Calculated properties

When LuIn3 (space group Pm-3m) (on the lattice of LaIn3) is calculated with LDA (remark: doubtful), the density of states within about 0.2 eV of the Fermi energy is 0.410 states/eV per atom and the Fermi-surface average of vF is 7.966 10⁵ m/s. We ran PBEsol on hcp iron and found that its density of states within about 0.2 eV of the Fermi energy is 1.179 states/eV per atom, its Fermi-surface average of vF is 3.787 10⁵ m/s and its energy relative to the body-centred cubic (bcc) structure is 75.66 meV atom⁻¹. We ran PBEsol on InAlSc2N4 (space group Pmmm) and found that its mass per unit volume is 5.483 g cm⁻³ and its average nearest-neighbor distance is 2.154 Å. We ran LDA+U on Ti2WNbO8 (space group Cm) and found that its density of states within about 0.4 eV of the Fermi energy is 0.198 states/eV per atom. We ran PBE on Ni4Pd2Pt3Fe3 (space group Pmm2) (+2.25% shear strain between [010] and [100]) and found that its average nearest-neighbor distance is 2.570 Å, its minimum first-shell distance around Fe is 2.482 Å and its distance from Fe to its farthest first-shell neighbor is 2.774 Å. When ZnO (P63mc) is measured, the band gap is 3.35 eV (wurtzite, 300 K, direct). We ran GW (G0W0 from PBE) on ZnO (zinc oxide) and found that its calculated energy band gap is 1.69 eV. When Al3InN4 (space group Cm) (+3% uniaxial strain along [010]) is calculated with r2SCAN, the distance from N to its farthest first-shell neighbor is 2.129 Å and the mean lateral strain ε_lat is -0.778 %. We ran PET-MAD-S 1.6 (machine-learned potential) on LaIr3Pb2 (space group P6/mmm) and found that its elastic stiffness constant C44 is 49.34 GPa, its VRH Poisson's ratio is 0.306, its longitudinal wave speed cL in a polycrystal is 3.939 km/s, its transverse acoustic velocity vT in polycrystalline form is 2.084 km/s and its Debye characteristic temperature from elastic data is 251.0 K. When NaPSe2 (space group C2/m) is calculated with r2SCAN, the volume per atom is 26.5 Å³ per atom. We ran PBEsol on a free-standing 2D crystal of Re2S3Se (on the lattice of W2S3Se) (remark: doubtful: the cells may differ in a second way, such as a distortion that only some of them made, so their differences needn't come from the stated change) and found that its work function φ is 4.58 eV. When InScN2 (space group P4/mmm) (-1.5% uniaxial strain along [100]) is calculated with GW (G0W0 from PBEsol), the calculated min. direct gap is 1.437 eV. When a free-standing 2D crystal of ZrS2 (zirconium disulfide) (+0.75% biaxial strain in its plane) is calculated with PBEsol, the valence band maximum below the vacuum level is 6.42 eV. We ran PET-OMat-S (machine-learned potential) on Ni2Co3Si10 (space group R-3m) (-1% uniaxial strain along [1-100]) and found that its volume per atom is 12.9 Å³ per atom. We ran PBEsol on dhcp palladium and found that its density of states within about 0.2 eV of the Fermi energy is 2.174 states/eV per atom, its Fermi-surface average of vF is 2.367 10⁵ m/s and its energy relative to the face-centred cubic (fcc) structure is 12.20 meV atom⁻¹. In the lab, HfSe2 (CdI2 type, P-3m1) at ambient pressure shows a band gap of 1.13 eV (indirect, optical absorption). When 1T-hafnium diselenide (space group P-3m1) (at 4 GPa) is calculated with vdW-DF-cx, the calculated energy band gap is 0.00 eV. When ZnInSiN3 (space group Cc) (+2.4% biaxial strain in the (001) plane) is calculated with r2SCAN, the distance from In to its farthest first-shell neighbor is 2.209 Å and the lattice strain perpendicular to the (001) planes is -1.556 %.